DFT results

rev-vdW-DF2//r2SCAN+rVV10 predicts that the ligand transfer F* + Al(CH3)3 → CH3* + AlF(CH3)2, which hands CH3 to a top Al atom (originally bonded to 2 O and 2 F; already with 2 CH3 in place of as many F) on surface-fluorinated α-Al$_2$O$_3$(0001), 10.2 F nm⁻² (lateral cell area of 1.37 nm²) (remark: r2SCAN+rVV10 missed its lab check on barriers; a lower path may exist; other bonds change too; the barrier may be largely the molecule's release from another site; the product has a lower form; the starting surface has a lower form) has a highest overall barrier between any state and a later state, with the desorption step counted of 3.93 eV.